Y3Pt2AgIn3 (No. 189), (10-10)-oriented surface, 6.7 Å film by MACE-MPA-0 (machine-learned potential) -> surface energy 1.15 J/m²
Ti2Se3 (No. 11), neutral Ti self-interstitial, 30-atom cell by GFN1-xTB (tight binding) (remark: doubtful: it relaxed to a cell whose proportions differ from the given one's by over 8%) -> density of states within about 0.4 eV of the Fermi level 2.942 states/eV per atom
Fr2MoOCl5 (No. 107), (100)-oriented surface, 10.9 Å film by HSEsol -> calculated band gap 2.41 eV
Sr2ScO3Cl (No. 129), (100)-oriented surface, 6.1 Å film by HSE -> calculated band gap 3.58 eV